First-principles data

With r2SCAN, we obtain for the point defect V_Ba (q = 0) (14-fold site) in tetragonal Ba₅Bi₂O₂ (space group P4/mmm) (36 atoms/cell) a mean outward shift of the defect site's first shell of neighbours of 0.218 Å and a largest shift of a host atom of 0.218 Å.